First-principles data

## orthorhombic K<sub>2</sub>VCl<sub>3</sub>F [Immm, No. 71], spins ferromagnetic
r²SCAN results
maximum local spin moment: 2.655 Bohr magnetons

## FePd4Au [Pmmm], spins up-down-up-down
LDA results
maximum local spin moment: 3.049 Bohr magnetons
energy relative to the FM-initialized state: 78.52 meV per Fe atom

## monoclinic CsTiSe<sub>2</sub> [C2/c, No. 15], -3% biaxial strain in the (100) plane
MGGAC results
maximum local spin moment: 0.908 Bohr magnetons

## monoclinic TiFeSe2F2 [Pm]
HSE results
maximum local spin moment: 3.531 Bohr magnetons